DFT results

* orthorhombic In2SiS5 in Cmc21, no. 36: r2SCAN+rVV10 magnetic moment 0.0 μB per atom